Relaxed structures from a DFT study of interstitial Au at the 90° Shockley partial in Si (Fd-3m)

They can include metastable forms and reference structures, such as a clean host or a free molecule. Learned potentials proposed many of the starting structures, and made any amorphous part.

The defect in the dipole's cell (AuSi576, net moment 1 μB), relaxed in r2SCAN:
577
Lattice="18.8433 -18.9121 -0.0004 21.0148 18.9121 -0.0003 0 0 15.3992" pbc="T T T"
Si 16.459 -12.997 0.033
Si 23.086 -12.991 0.04
Si 18.673 -12.205 0.032
Si 25.257 -12.156 0.038
Si 11.928 -9.864 0.023
Si 7.478 -6.654 0.042
Si 9.709 -5.791 0.039
Si 30.694 5.818 0.008
Si 32.94 6.644 0.03
Si 26.253 9.059 0
Si 28.492 9.861 0.024
Si 15.174 12.187 0.023
Si 21.764 12.207 0.023
Si 17.369 12.969 0.006
Si 23.978 12.998 0.036
Si 17.302 15.309 0.029
Si 21.015 -16.152 0.084
Si 16.56 -15.355 0.068
Si 9.701 -3.374 0.06
Si 5.081 -2.746 0.094
Si 38.119 -0.4 0.086
Si 35.907 0.396 0.104
Si 35.369 2.725 0.077
Si 8.65 2.901 0.125
Si 4.346 3.569 0.092
Si 23.887 15.357 0.072
Si 19.47 16.147 0.054
Si 4.758 -0.39 0.244
Si 2.505 0.404 0.166
Si 9.099 0.623 0.523
Au 32.927 0.06 0.943
Si 11.364 0.632 1.423
Si 28.887 -0.455 1.74
Si 15.739 -0.398 1.697
Si 19.885 -3.552 1.842
Si 13.149 -3.477 1.822
Si 15.447 -2.744 1.824
Si 22.117 -2.743 1.844
Si 22.357 -0.389 1.801
Si 17.998 0.394 1.769
Si 24.596 0.413 1.786
Si 18.278 2.743 1.824
Si 11.777 2.914 1.784
Si 20.513 3.547 1.843
Si 13.99 3.599 1.806
Si 14.053 5.938 1.845
Si 15.277 -12.265 1.948
Si 15.271 -9.879 1.919
Si 21.95 -9.84 1.92
Si 28.525 -9.787 1.872
Si 17.507 -9.08 1.913
Si 10.812 -9.033 1.948
Si 24.146 -9.027 1.915
Si 30.746 -6.775 1.875
Si 17.546 -6.711 1.877
Si 24.169 -6.68 1.884
Si 13.085 -5.859 1.875
Si 19.779 -5.913 1.875
Si 26.376 -5.896 1.869
Si 32.906 -5.899 1.932
Si 26.457 -3.547 1.851
Si 28.679 -2.823 1.855
Si 24.94 2.754 1.857
Si 27.237 3.495 1.867
Si 20.627 5.906 1.873
Si 27.321 5.872 1.899
Si 29.583 6.632 1.948
Si 16.258 6.707 1.866
Si 22.859 6.7 1.887
Si 9.69 6.808 1.863
Si 29.604 9.035 1.949
Si 16.282 9.052 1.9
Si 22.899 9.062 1.916
Si 11.912 9.819 1.873
Si 18.483 9.846 1.91
Si 25.13 9.848 1.929
Si 18.454 12.198 1.943
Si 17.703 -16.148 1.996
Si 19.899 -15.35 2.001
Si 19.791 -12.994 1.961
Si 21.988 -12.195 1.959
Si 10.829 -6.627 1.952
Si 6.324 -5.885 1.972
Si 6.256 -3.513 2.007
Si 32.858 -3.533 1.966
Si 35.08 -2.846 1.971
Si 8.476 -2.649 2.021
Si 34.945 -0.529 2.018
Si 31.695 2.681 1.999
Si 5.446 2.771 2.027
Si 34.064 3.38 1.976
Si 7.573 3.666 2.037
Si 34.052 5.799 1.958
Si 7.512 5.998 1.968
Si 25.113 12.218 1.957
Si 20.652 12.995 1.954
Si 20.557 15.349 1.988
Si 22.751 16.149 2.004
Si 1.442 -0.401 2.089
Si 39.054 0.407 2.067
Si 5.824 0.424 2.193
Si 31.01 0.403 2.303
Si 8.1 -0.31 2.381
Si 12.377 -0.305 3.418
Si 14.668 0.405 3.598
Si 12.029 -2.648 3.738
Si 19.059 -0.403 3.709
Si 25.576 -0.401 3.731
Si 27.794 0.344 3.659
Si 21.303 0.408 3.734
Si 14.995 2.75 3.724
Si 10.776 3.763 3.734
Si 18.629 -9.855 3.842
Si 25.226 -9.821 3.842
Si 14.162 -9.062 3.839
Si 20.843 -9.058 3.838
Si 27.422 -9.044 3.799
Si 14.195 -6.678 3.803
Si 20.871 -6.701 3.805
Si 27.421 -6.724 3.791
Si 29.64 -6.046 3.786
Si 16.447 -5.911 3.797
Si 23.082 -5.897 3.804
Si 29.646 -3.741 3.779
Si 16.546 -3.546 3.756
Si 23.175 -3.544 3.774
Si 18.804 -2.756 3.764
Si 25.389 -2.754 3.769
Si 28.307 2.676 3.818
Si 21.59 2.758 3.771
Si 17.216 3.539 3.752
Si 23.847 3.553 3.785
Si 17.322 5.896 3.787
Si 23.961 5.914 3.813
Si 10.781 6.069 3.775
Si 13 6.744 3.776
Si 19.538 6.694 3.802
Si 26.214 6.685 3.828
Si 13.003 9.064 3.797
Si 19.575 9.052 3.832
Si 21.79 9.846 3.845
Si 15.192 9.857 3.818
Si 15.158 12.199 3.846
Si 21.016 -16.153 3.933
Si 16.529 -15.369 3.901
Si 16.442 -13.009 3.876
Si 23.087 -12.99 3.889
Si 18.66 -12.215 3.875
Si 25.258 -12.154 3.886
Si 11.925 -9.866 3.868
Si 7.479 -6.655 3.891
Si 9.71 -5.791 3.888
Si 9.703 -3.375 3.91
Si 31.759 -2.831 3.939
Si 5.081 -2.748 3.943
Si 35.32 2.733 3.905
Si 4.347 3.57 3.94
Si 30.68 5.834 3.911
Si 32.933 6.641 3.881
Si 26.252 9.062 3.853
Si 28.492 9.859 3.876
Si 21.764 12.206 3.875
Si 17.353 12.973 3.88
Si 23.978 12.996 3.887
Si 17.27 15.314 3.929
Si 23.887 15.355 3.922
Si 19.435 16.153 3.915
Si 37.945 -0.403 3.979
Si 2.511 0.405 4.015
Si 35.665 0.387 4.025
Si 8.652 2.9 3.974
Si 30.632 3.438 3.953
Si 4.762 -0.391 4.093
Si 31.137 -0.605 4.43
Si 9.103 0.623 4.371
Si 11.366 0.632 5.271
Si 28.941 -0.646 5.416
Si 15.738 -0.398 5.552
Si 17.996 0.393 5.629
Si 11.777 2.915 5.633
Si 28.521 -9.79 5.722
Si 30.736 -6.779 5.719
Si 17.554 -6.698 5.728
Si 24.149 -6.706 5.732
Si 13.086 -5.86 5.724
Si 19.785 -5.906 5.727
Si 26.352 -5.943 5.715
Si 26.394 -3.613 5.696
Si 13.15 -3.478 5.672
Si 19.888 -3.547 5.696
Si 28.599 -2.936 5.683
Si 15.448 -2.745 5.675
Si 22.121 -2.741 5.7
Si 22.35 -0.388 5.673
Si 24.583 0.418 5.672
Si 18.277 2.742 5.676
Si 24.93 2.76 5.719
Si 20.511 3.547 5.699
Si 27.222 3.51 5.741
Si 13.99 3.6 5.656
Si 14.052 5.939 5.696
Si 20.627 5.905 5.726
Si 16.255 6.712 5.71
Si 22.859 6.7 5.742
Si 9.688 6.806 5.712
Si 16.278 9.059 5.739
Si 11.905 9.817 5.72
Si 17.687 -16.151 5.833
Si 19.887 -15.355 5.843
Si 13.086 -13.022 5.811
Si 19.782 -13 5.806
Si 15.314 -12.218 5.798
Si 21.98 -12.204 5.806
Si 21.94 -9.852 5.768
Si 15.291 -9.847 5.769
Si 17.522 -9.062 5.763
Si 10.814 -9.033 5.798
Si 24.135 -9.046 5.763
Si 10.83 -6.627 5.801
Si 32.913 -5.965 5.787
Si 6.325 -5.886 5.822
Si 32.854 -3.631 5.836
Si 34.994 -2.769 5.842
Si 34.171 3.519 5.834
Si 27.316 5.883 5.76
Si 7.511 5.998 5.817
Si 29.572 6.655 5.825
Si 29.601 9.05 5.812
Si 22.9 9.061 5.767
Si 18.482 9.842 5.761
Si 25.131 9.848 5.782
Si 18.453 12.191 5.797
Si 25.115 12.217 5.808
Si 20.647 12.998 5.8
Si 20.551 15.355 5.834
Si 22.748 16.15 5.849
Si 6.258 -3.514 5.855
Si 8.478 -2.649 5.869
Si 1.43 -0.402 5.919
Si 39.034 0.404 5.892
Si 31.937 2.685 5.857
Si 5.448 2.771 5.874
Si 7.574 3.667 5.885
Si 34.593 -0.427 5.967
Si 5.831 0.425 6.038
Si 8.105 -0.31 6.229
Si 32.308 0.348 6.176
Si 12.376 -0.305 7.268
Si 28.021 0.312 7.409
Si 14.664 0.405 7.449
Si 25.729 -0.397 7.531
Si 27.424 -6.726 7.642
Si 29.644 -6.048 7.639
Si 16.45 -5.906 7.648
Si 29.645 -3.745 7.619
Si 16.547 -3.543 7.608
Si 23.193 -3.533 7.628
Si 18.806 -2.754 7.618
Si 25.413 -2.743 7.616
Si 12.03 -2.648 7.588
Si 19.062 -0.401 7.571
Si 21.31 0.407 7.603
Si 14.992 2.75 7.574
Si 28.383 2.661 7.629
Si 21.591 2.758 7.628
Si 17.212 3.54 7.6
Si 23.848 3.553 7.648
Si 10.776 3.764 7.584
Si 17.32 5.897 7.631
Si 10.78 6.07 7.626
Si 12.998 6.748 7.625
Si 13.001 9.069 7.646
Si 16.458 -12.993 7.728
Si 23.086 -12.99 7.737
Si 18.673 -12.204 7.727
Si 25.258 -12.155 7.735
Si 11.93 -9.853 7.722
Si 18.638 -9.845 7.693
Si 25.226 -9.822 7.692
Si 14.169 -9.053 7.691
Si 20.852 -9.051 7.689
Si 27.422 -9.045 7.652
Si 14.197 -6.672 7.655
Si 20.881 -6.692 7.656
Si 7.478 -6.649 7.745
Si 23.095 -5.889 7.654
Si 9.711 -5.791 7.738
Si 30.712 5.804 7.743
Si 23.96 5.914 7.669
Si 19.536 6.693 7.652
Si 26.213 6.684 7.688
Si 32.948 6.661 7.735
Si 19.575 9.049 7.681
Si 26.253 9.063 7.708
Si 15.199 9.84 7.671
Si 21.788 9.849 7.692
Si 28.49 9.869 7.734
Si 15.172 12.174 7.703
Si 21.764 12.208 7.719
Si 17.35 12.995 7.717
Si 23.978 12.998 7.733
Si 21.014 -16.152 7.774
Si 16.561 -15.352 7.757
Si 9.704 -3.375 7.759
Si 31.779 -2.875 7.781
Si 5.082 -2.746 7.789
Si 37.971 -0.397 7.816
Si 2.513 0.406 7.844
Si 35.713 0.4 7.842
Si 35.363 2.756 7.763
Si 8.651 2.902 7.823
Si 30.72 3.389 7.762
Si 4.346 3.57 7.786
Si 17.26 15.348 7.755
Si 23.888 15.357 7.767
Si 19.436 16.157 7.761
Si 4.764 -0.39 7.931
Si 31.347 -0.596 8.191
Si 9.104 0.624 8.219
Si 11.365 0.632 9.121
Si 29.114 -0.6 9.246
Si 15.733 -0.397 9.403
Si 26.442 -3.573 9.543
Si 13.149 -3.476 9.523
Si 19.898 -3.541 9.546
Si 28.662 -2.885 9.528
Si 15.447 -2.743 9.526
Si 22.134 -2.736 9.55
Si 22.425 -0.388 9.509
Si 17.989 0.397 9.48
Si 24.7 0.399 9.494
Si 18.271 2.747 9.527
Si 11.776 2.915 9.483
Si 20.506 3.548 9.549
Si 13.988 3.601 9.507
Si 14.051 5.94 9.546
Si 15.326 -12.208 9.65
Si 15.298 -9.839 9.62
Si 21.951 -9.84 9.618
Si 28.522 -9.79 9.574
Si 17.529 -9.055 9.613
Si 10.816 -9.028 9.65
Si 24.147 -9.031 9.614
Si 30.739 -6.776 9.575
Si 17.56 -6.692 9.578
Si 24.169 -6.687 9.582
Si 32.926 -5.984 9.636
Si 13.086 -5.857 9.575
Si 19.792 -5.9 9.577
Si 26.375 -5.913 9.565
Si 24.971 2.748 9.557
Si 27.275 3.473 9.57
Si 20.624 5.905 9.575
Si 27.338 5.859 9.601
Si 16.258 6.701 9.56
Si 22.854 6.703 9.59
Si 9.688 6.806 9.563
Si 16.286 9.042 9.588
Si 22.898 9.065 9.615
Si 11.905 9.819 9.573
Si 18.482 9.847 9.605
Si 25.127 9.853 9.63
Si 18.455 12.199 9.633
Si 20.652 12.997 9.646
Si 17.712 -16.142 9.686
Si 19.906 -15.346 9.694
Si 13.1 -13.014 9.661
Si 19.794 -12.99 9.657
Si 21.991 -12.194 9.656
Si 10.83 -6.623 9.653
Si 6.323 -5.879 9.671
Si 32.877 -3.654 9.678
Si 6.258 -3.509 9.703
Si 35.012 -2.766 9.688
Si 8.478 -2.649 9.718
Si 39.079 0.415 9.716
Si 31.977 2.665 9.703
Si 5.445 2.771 9.722
Si 34.196 3.528 9.684
Si 7.571 3.667 9.735
Si 7.51 5.998 9.667
Si 29.594 6.636 9.657
Si 29.609 9.04 9.653
Si 25.113 12.222 9.655
Si 20.559 15.352 9.676
Si 22.753 16.15 9.694
Si 1.458 -0.399 9.756
Si 34.697 -0.411 9.801
Si 5.831 0.426 9.881
Si 32.436 0.333 9.993
Si 8.104 -0.31 10.075
Si 12.37 -0.304 11.12
Si 28.162 0.292 11.316
Si 14.659 0.406 11.299
Si 12.027 -2.647 11.439
Si 19.078 -0.4 11.405
Si 25.814 -0.391 11.398
Si 21.335 0.405 11.426
Si 14.99 2.751 11.425
Si 10.773 3.762 11.434
Si 18.644 -9.838 11.543
Si 25.231 -9.815 11.543
Si 14.173 -9.049 11.541
Si 20.858 -9.044 11.539
Si 27.427 -9.034 11.502
Si 14.2 -6.669 11.505
Si 20.889 -6.686 11.506
Si 27.433 -6.711 11.494
Si 29.651 -6.022 11.493
Si 16.453 -5.903 11.498
Si 23.103 -5.88 11.503
Si 29.67 -3.711 11.48
Si 16.551 -3.541 11.457
Si 23.211 -3.524 11.474
Si 18.811 -2.751 11.465
Si 25.435 -2.728 11.464
Si 28.415 2.656 11.49
Si 21.598 2.757 11.466
Si 17.21 3.543 11.454
Si 23.857 3.549 11.475
Si 17.318 5.9 11.488
Si 23.964 5.911 11.507
Si 10.779 6.067 11.476
Si 12.996 6.747 11.476
Si 19.535 6.695 11.5
Si 26.216 6.682 11.518
Si 19.575 9.05 11.526
Si 13.001 9.068 11.498
Si 26.253 9.062 11.548
Si 15.207 9.821 11.517
Si 21.788 9.848 11.542
Si 15.188 12.147 11.544
Si 21.02 -16.148 11.629
Si 16.581 -15.342 11.608
Si 16.47 -12.984 11.579
Si 23.09 -12.986 11.589
Si 18.683 -12.197 11.577
Si 25.261 -12.149 11.586
Si 11.935 -9.85 11.572
Si 7.477 -6.649 11.59
Si 9.709 -5.79 11.589
Si 9.701 -3.373 11.61
Si 31.824 -2.883 11.618
Si 5.085 -2.745 11.639
Si 38.056 -0.395 11.643
Si 35.838 0.418 11.647
Si 35.391 2.761 11.61
Si 30.744 3.395 11.595
Si 4.35 3.574 11.638
Si 30.725 5.807 11.584
Si 32.96 6.664 11.585
Si 28.491 9.868 11.572
Si 21.766 12.206 11.568
Si 17.361 12.985 11.562
Si 23.98 12.998 11.583
Si 17.278 15.336 11.595
Si 23.892 15.357 11.614
Si 19.453 16.152 11.605
Si 2.531 0.411 11.687
Si 8.648 2.9 11.673
Si 4.774 -0.388 11.779
Si 31.455 -0.589 11.967
Si 9.095 0.622 12.072
Si 11.359 0.632 12.973
Si 15.737 -0.397 13.246
Si 29.189 -0.597 13.28
Si 22.417 -0.386 13.345
Si 17.996 0.395 13.317
Si 24.683 0.405 13.318
Si 11.774 2.914 13.334
Si 28.521 -9.788 13.423
Si 30.737 -6.768 13.427
Si 17.562 -6.691 13.427
Si 24.169 -6.684 13.433
Si 13.086 -5.859 13.425
Si 19.794 -5.899 13.426
Si 26.375 -5.906 13.418
Si 26.441 -3.564 13.398
Si 13.149 -3.477 13.372
Si 19.902 -3.54 13.393
Si 28.662 -2.885 13.403
Si 15.446 -2.744 13.374
Si 22.14 -2.735 13.395
Si 18.278 2.745 13.373
Si 24.957 2.754 13.394
Si 20.513 3.549 13.392
Si 27.248 3.496 13.392
Si 13.987 3.6 13.357
Si 14.051 5.939 13.396
Si 20.627 5.907 13.422
Si 27.327 5.873 13.437
Si 16.256 6.71 13.418
Si 22.859 6.7 13.435
Si 9.688 6.807 13.413
Si 11.903 9.824 13.423
Si 17.711 -16.142 13.543
Si 19.905 -15.345 13.549
Si 13.112 -13.01 13.513
Si 19.794 -12.99 13.51
Si 15.334 -12.204 13.501
Si 21.99 -12.193 13.508
Si 15.301 -9.836 13.471
Si 21.951 -9.839 13.469
Si 17.531 -9.053 13.464
Si 10.815 -9.031 13.499
Si 24.147 -9.029 13.465
Si 10.83 -6.625 13.503
Si 32.942 -6.02 13.472
Si 6.323 -5.884 13.521
Si 32.908 -3.706 13.493
Si 35.032 -2.788 13.526
Si 31.996 2.698 13.535
Si 34.22 3.533 13.536
Si 7.51 5.998 13.518
Si 29.582 6.65 13.484
Si 29.604 9.047 13.493
Si 16.281 9.055 13.452
Si 22.899 9.062 13.464
Si 18.486 9.839 13.454
Si 25.13 9.849 13.477
Si 18.462 12.186 13.478
Si 25.113 12.219 13.506
Si 20.657 12.993 13.496
Si 20.57 15.347 13.524
Si 22.762 16.15 13.543
Si 6.255 -3.512 13.556
Si 8.474 -2.648 13.57
Si 1.488 -0.397 13.604
Si 34.863 -0.42 13.582
Si 39.125 0.422 13.557
Si 5.444 2.771 13.576
Si 7.571 3.666 13.586
Si 5.819 0.425 13.741
Si 32.673 0.418 13.679
Si 8.096 -0.31 13.931
Si 31.059 -0.725 14.997
Si 12.374 -0.304 14.967
Si 27.966 0.341 15.145
Si 14.665 0.405 15.146
Si 19.069 -0.402 15.248
Si 27.413 -6.729 15.345
Si 16.449 -5.909 15.346
Si 29.637 -3.757 15.342
Si 16.547 -3.545 15.305
Si 23.2 -3.53 15.327
Si 18.806 -2.755 15.31
Si 25.42 -2.731 15.321
Si 12.027 -2.647 15.288
Si 25.693 -0.383 15.267
Si 21.319 0.406 15.263
Si 14.994 2.75 15.272
Si 28.336 2.683 15.32
Si 21.596 2.757 15.315
Si 17.214 3.54 15.301
Si 23.856 3.548 15.325
Si 10.775 3.764 15.285
Si 17.321 5.897 15.337
Si 10.781 6.07 15.325
Si 12.999 6.748 15.325
Si 13.004 9.07 15.345
Si 18.639 -9.846 15.394
Si 25.224 -9.823 15.394
Si 14.165 -9.06 15.391
Si 20.853 -9.049 15.39
Si 27.418 -9.047 15.352
Si 14.196 -6.676 15.355
Si 20.883 -6.691 15.356
Si 29.629 -6.058 15.355
Si 23.097 -5.884 15.354
Si 31.781 -2.927 15.361
Si 30.657 3.415 15.395
Si 23.964 5.911 15.357
Si 19.537 6.695 15.351
Si 26.217 6.679 15.37
Si 19.575 9.052 15.381
Si 15.2 9.849 15.383
Si 21.789 9.848 15.393
